Calculated properties

At the DFT-r2SCAN level, MnPdGe2 in P21/m shows a cell volume per atom of 15.8 Å^3/atom.